DFT results

methylated a-SiO$_2$ slab modeling SiOCH, bearing 2.8 Si-CH$_3$ groups and 1.4 OH groups per nm², full inhibitor layer of pivalic acid (bound by tBuCOOH + OH* → C5H9O2* + H2O), 1.45 nm² cell, 0.7 molecules per nm²; r2SCAN+rVV10 (remark: another form might fill its gaps; one patch of a glass that a learned potential made; the slab may have a lower form; this layer may not form); highest occupied state of the slab referenced to the vacuum level: -6.62 eV; slab CBM vs. vacuum: -1.03 eV